When the Co-decorated (10$\bar{1}$3)[1$\bar{2}$10] symmetric tilt grain boundary in hcp Ru (solute in place of Ru, solute density per area 4.5 nm⁻²) is calculated with LDA (remark: the functionals differ on the solute's moment), the Co impurity moment is 0.41 Bohr magnetons.